potassium gold phosphide K<sub>5</sub>AuP<sub>2</sub> [R-3m], (11-20) facet, 5.6 Å film by DFT-PBEsol → work function 1.8 eV
W3Mo2Ni [Amm2], (010) surface, 9.7 Å film by HISS → work function 4.2 eV
Co2AgAl [P-6m2], (11-20) surface, 5.3 Å film by HISS → work function 4.0 eV
intermetallic Mg<sub>2</sub>Pd<sub>3</sub>Sn (10-10) [P-3m1], 11.7 Å film by HSE03 → work function 3.6 eV